alpha-Al2O3 (R-3c), C on Al's site next to interstitial H, charge +1, spin 1/2, about C1 symmetry, nucleus: Al with 6 O at 1.76 to 2.17 Å, 3.14 Å from the atom with the most spin / DD-PBE0 on HSE06 geometries (remark: this charge is never the stable one; the isotropic part lacks core polarization) / ²⁷Al isotropic hyperfine coupling constant 12.6 MHz / ²⁷Al anisotropic hyperfine constant b (A∥ = a + 2b) 1.38 MHz
β-Si3N4(0001) with 6.0 NH2 and 6.0 NH per nm², reaction N-H* + BCl3 → N-BCl2* + HCl (first ligand exchange), 1.50 nm² cell / transition-state theory on HSE06-D3(BJ)//r2SCAN+rVV10 (remark: r2SCAN+rVV10 missed its lab check on barriers; the saddle may be that of another motion) / log10 of the surface reaction rate constant in s⁻¹, starting from the adsorbed state, at 100 °C 0.6 / log10 of the surface reaction rate constant in s⁻¹, starting from the adsorbed state, at 200 °C 3.2 / log10 of the surface reaction rate constant in s⁻¹, starting from the adsorbed state, at 300 °C 5.0 / log10 of the surface reaction rate constant in s⁻¹, starting from the adsorbed state, at 400 °C 6.2
TiZrPb2O6 (R3m, #160), Zn at an interstitial site / HSE06 (remark: a lower state may be missing; the host's gap is unsure; this method missed its lab check) / charge-state transition level (+2/+1) referenced to the VBM 3.15 eV / charge-state transition level (+2/+1) under the CBM 0.78 eV / charge-state transition level (+1/0) referenced to the VBM 3.74 eV / charge-state transition level (+1/0) under the CBM 0.19 eV
SiC (P63mc, #186), one As atom replacing Si at a (6,2) stacking fault (double Shockley type) on the (0001) plane, 4H polytype, Zhdanov notation read towards the Si face, charge state +1 / PBEsol on rescaled r2SCAN geometries (VASP) (remark: not checked against measurements; uncertain by about 0.01 eV from the potential step across the fault) / energy change on moving the guest from a bulk cubic site on its lower-energy side of the polar fault to the site nearest the fault plane (negative if bound) 0.089 eV / energy change on moving the guest from a bulk cubic site on its lower-energy side of the polar fault to the lowest-energy site near the fault (negative if bound) 0.026 eV
amorphous 10:1:1 indium-gallium-zinc oxide, Zn atom (bonded to 4 O; 3.53 Å from the defect) at interstitial H (charge -1; as H on metal; nearest metals In at 1.9 Å, In at 1.9 Å, In at 2.4 Å, Zn at 2.7 Å and In at 3.0 Å) / r2SCAN (remark: not checked against measurements; a learned potential made the glass; usually not the lowest form at this charge; without the cell's charged background, about 0.2 eV higher per unit of positive charge; with the core hole its sign may differ) / initial-state ΔBE(Zn 1s) vs. the Zn mean in the defect-free film -0.14 eV / initial-state Zn 1s core-level binding energy shift relative to the same atom in the defect-free structure 0.03 eV
Cu (Fm-3m, #225), cleavage along a (111) plane doped with Ti at Cu sites, 1 Ti per 4 primitive in-plane unit cells (planar density 4.52 × 10¹⁴ cm⁻²), electrically neutral cell, fracture plane between layers initially 2.06 Å apart / r2SCAN (remark: not checked against measurements) / change in rigid work of separation per Ti atom relative to the pure crystal -0.04 eV / maximum traction under rigid separation 22.0 GPa / relative change in peak traction with respect to the pure crystal -1.0 %
the gas-phase dissociation Hacac → CH3CCHC(O)CH3 + OH, parent molecule: acetylacetone (enol) / r2SCAN-D4//ωB97X-D3(BJ) (remark: not checked against measurements) / dissociation energy at 0 K 5.02 eV
Ru (P63/mmc), free-standing 1.71 nm thick (0001) film, 8 atomic layers, 300 K, current along [11-20] / r2SCAN (remark: not checked against measurements) / ballistic Landauer conductance per unit width at μ − EF = -0.2 eV 34.3 G₀/nm / ballistic Landauer conductance per unit width at μ − EF = -0.1 eV 33.4 G₀/nm / ballistic Landauer conductance per unit width at μ − EF = +0.1 eV 33.7 G₀/nm / ballistic Landauer conductance per unit width at μ − EF = +0.2 eV 35.1 G₀/nm
the gas-phase dissociative electron attachment e⁻ + AlCl3(SMe2) → AlCl3⁻ + Me2S / CCSD(T)//ωB97X-D3(BJ) (remark: not checked against measurements) / 0 K thermochemical limit for the reaction -0.09 eV
(0001) face of low quartz (α-SiO2), terminated by geminal silanols at 9.7 per nm², C atom (bonded to H, O and 2 C) of intact adsorbed AlMe2(OiPr), adsorbed at a surface density of 0.70 × 10¹⁴ per cm² / PBEsol ΔSCF on r2SCAN+rVV10 geometries (remark: not checked against measurements) / C 1s XPS chemical shift vs. C bonded to H, O and 2 C in gaseous dimethylaluminium isopropoxide -0.37 eV
amorphous 1:1:4 indium-gallium-zinc oxide, O atom (bonded to 1 Ga and 3 Zn; 3.79 Å from the defect) at interstitial H (charge -1; as H on metal; nearest metals Zn at 1.7 Å, In at 1.9 Å, Zn at 2.5 Å, In at 2.9 Å and Zn at 3.2 Å) / r2SCAN (remark: such values missed their lab check; a learned potential made the glass; usually not the lowest form at this charge) / ¹⁷O NMR quadrupolar coupling parameter C_Q 1.68 MHz / η (EFG) 0.73
aqueous equilibrium [Cd(HO2)(H2O)5]⁺ + HO2⁻ ⇌ [Cd(HO2)2(H2O)5], ligand, in any protonation state: peroxide / PBE0-D3(BJ)/SMD//B3LYP-D4 with 12 explicit outer waters (remark: the same calculation in ωB97M-V/SMD missed its lab check; the method's mean absolute error on like measurements is 2.2 log units) / base-10 logarithm of the binding constant K at 25 °C -0.6
C2/m β-Ga2O3 as a free-standing (010) film of 10 cation layers, 3 adsorbed HF per face per 69 Å² surface unit cell, indices based on a 12.2 × 3.0 × 5.8 Å unit cell / r2SCAN+rVV10 (remark: not checked against measurements) / E_surf (mean of both faces, relative to the crystal and free HF at 0 K) 0.34 J/m2 / energy relative to the bulk β (C2/m) phase and free HF at 0 K 73.3 meV per cation / adsorption energy per HF relative to the bare film (negative if favorable) -2.073 eV
bare GaAs (110) substrate, C atom (bonded to 3 H and O) of intact adsorbed MeOH, adsorbed at a surface density of 0.74 × 10¹⁴ per cm² / PBEsol ΔSCF on r2SCAN+rVV10 geometries (remark: not checked against measurements; less sure, as electrons probably drifted into a level that the hole pulls down) / C 1s XPS chemical shift from C bound to 3 H and one O in gaseous methanol -0.67 eV
gaseous Ni(PH3)⁺, doublet, cation of: (phosphine)nickel / ωB97X-D3(BJ) / zero-point vibrational energy (ZPVE) 0.749 eV / lowest vibrational frequency in the harmonic approximation 308 cm-1 / highest normal-mode frequency (harmonic) 2551 cm-1
gas-phase dissociative ionization e⁻ + MoO2Cl(OtBu) → MoOCl(OtBu) + O⁺ + 2 e⁻ / ωB97M-V//ωB97X-D3(BJ) (remark: not checked against measurements) / 0 K thermochemical limit for the reaction 19.86 eV
(Mg, Zr)-codoped w-GaN with Mg on 25% and Zr on 25% of cation sites, zero stress, one Ga24Mg12Zr12N48 special quasirandom structure (SQS) / r2SCAN+rVV10 / effective CN of N 3.9 / average bond length of N 2.012 Å
gas-phase proton-transfer reaction SiH(CH3)3 + HI → SiHI(CH3)2 + CH4 / ωB97X-D3(BJ) / entropy change from separated reactants to the transition state on the singlet potential energy surface at 298 K and 1 bar -136.5 J/(mol K) / ZPE contribution to ΔH‡ relative to the separated reactants on the singlet surface 9.0 kJ/mol
Al on In's site with added H near the interface of amorphous Al2O3 on amorphous In3GaZn2O8, 2.3 Å into the amorphous In3GaZn2O8 from interface 1 / HISS (remark: one site in one model; a metastable level in HSE06; the glass itself may hold the carrier; the same calculation in HSE06 missed its lab check) / Et − Ev (0/-1), a-In3GaZn2O8 2.91 eV
single Ti atom on suspended single-layer 1T-ZrS2 with one V_S in the top face, at the highest point of the minimum-energy path through the sheet / r2SCAN+rVV10 / out-of-plane position relative to the sheet center plane -0.54 Å / q_Bader(Ti) 1.45 e / m_Hirshfeld(Ti) 0.65 μ_B / total spin magnetic moment 2 μ_B / shortest Ti-S distance 2.30 Å / shortest Ti-Zr distance 2.89 Å
CH2C(CH2)N(ads) → CH2CN(ads) + CH2(ads) on NiSi2(111) with Si termination / harmonic transition-state theory on rev-vdW-DF2 (remark: this method missed its lab check on barriers) / log10 of the forward rate constant in s⁻¹ at 200 °C -5.5 / log10 of the forward rate constant in s⁻¹ at 300 °C -2.2 / log10 of the forward rate constant in s⁻¹ at 400 °C 0.2 / log10 kb (s⁻¹ per site, unit coverages) at 300 °C 6.5
I loss from SiI3CH3* to give SiI2CH3* and I* on the Si-terminated (10-11) facet of hexagonal-phase MoSi2 / rev-vdW-DF2 (remark: the surface itself rearranges) / TS Si···I distance (bond cleavage) 2.72 Å / magnitude of the imaginary vibrational wavenumber at the saddle point, slab kept rigid 18 cm-1 / net charge on the adsorbate at the saddle point (Bader partitioning) -0.18 e / ZPE correction to Ea,fwd -0.02 eV
OH/H-terminated Si(100)-(2×1) (one of each per dimer, all OH on the same side of the row) after replacement of 3.4 OH per nm² by Cl, recoil ejection of SiCl from the surface, outward momentum normal to the surface imparted to the entire SiCl moiety, attached via 3 Si–Si bonds with its Si lying 1.95 Å beneath the topmost atom, 1.18 nm² simulation cell, 0 K / r2SCAN (remark: this method missed its lab check on differences between elements' cohesive energies) / unrelaxed binding energy of SiCl (cost of removal as a neutral unit, all atoms fixed) 6.29 eV
oxygen vacancy in amorphous indium–gallium–zinc oxide (In:Ga:Zn atomic ratio 1:2:1), 171-atom supercell, sample 4 / HISS + transition-state theory with r2SCAN prefactors (remark: a learned potential made the glass; not checked against measurements; corrected for the glass's own relaxation) / activation energy of diffusion for the defect in the +2 charge state, 100–400 °C 1.92 eV / log10 of the diffusion pre-exponential factor D0 in cm²/s, charge state +2, 100 to 400 °C -1.7